We ran PBEsol on Y2Sc2AlN5 (100) [C2/m] (film 14.1 angstroms in thickness) and found that its vacuum work function is 3.0 eV. When a Sn-for-Al substitution in Zr3In2Al [P4/mmm] (site fraction 1/4) is calculated with HSE03, the density of states within about 0.4 eV of the Fermi energy is 0.537 states/eV per atom. When ZrMoGe (001) [Pnma] (film 16.6 angstroms in thickness) is calculated with HSE06, the vacuum work function is 4.2 eV. When a neutral Cr vacancy in CrTiHfN3 [P3m1] (24-atom cell, from the pure elements) is calculated with vdW-DF2 (remark: not the ground state; doubtful: it includes the strain energy of another functional's geometry), the energy of formation is 0.0 eV. When HfTi2V2N5 (110) [I4/mmm] (film 6.3 angstroms in thickness) is calculated with PBEsol, the γ_surf is 1.4 J m-2. We ran HSE06 on As substituting for S (site 5 of 5) in MgZn7S5Se3 [P3m1] (1 in 15) and found that its computed electronic gap between occupied and empty levels is 0.000 eV. We ran PET-OMAD-S (machine-learned potential) on Hf2Nb7C6 [P1] and found that its arithmetic mean of the Voigt and Reuss shear moduli is 94.65 GPa, its E_VRH is 245.3 GPa, its maximum zone-centre phonon frequency ω_max of the modelled cell is 648.8 1/cm, its energy relative to the composition-weighted average of Hf3C2 and Nb3C2 in their R-3m forms is -17.58 meV atom⁻¹, its Poisson's ratio from the Hill-averaged bulk and shear moduli is 0.296 and its polycrystalline longitudinal sound velocity is 5.976 km s⁻¹. When HfTi2Cu4Si4 [Imm2] is calculated with r2SCAN, the density is 6.963 g/cc, the mean nearest-neighbour distance is 2.416 angstrom, the unit cell dimension a is 3.832 angstrom, the lattice parameter b is 6.281 angstrom, the c is 12.70 angstrom and the average distance from Hf to its 6 nearest neighbors is 2.771 angstrom. When Pb substituting for Mo (6-fold site) in Mo5Ge3 [C2/c] (1 in 20) is calculated with HSE06, the density of states within about 0.4 eV of the Fermi energy is 0.491 states/eV per atom. We ran HISS on the (100) surface of Mg2Pd5Al [Pbam] (8.1 Å film) and found that its vacuum work function is 4.1 eV. Measurements on undoped Cu2CdSiS4 (orthorhombic, Pmn21) find a band gap of 2.45 eV. When a Rh-for-Cu substitution in wurtzite-stannite Cu2CdSiS4 (site fraction 1/8) is calculated with HSE06, the computed max. energy gap near E_F is 1.848 eV, the computed electronic gap between occupied and empty levels is 1.848 eV, the net μ_spin per cell is 2 Bohr magnetons and the maximum local spin moment is 1.326 Bohr magnetons. We ran PET-MAD-S 1.6 (machine-learned potential) on Ba3AgAu3In2 [Cm] and found that its bulk modulus is 42 GPa.